DFT results

HSE06, with the vacuum from r2SCAN+rVV10 predicts that Pb4(CO3)Br6·H2O(0 0 1) (P2_1/m, monoclinic) has an electron affinity by HSE06 at the most stable face of 3.43 eV.